First-principles data

Q: What does MACE-MPA-0 (machine-learned potential) give for MgMn₂O₃ (Immm, no. 71) (remark: not the ground state)?
A: The θ_D from elastic constants is 578.7 K.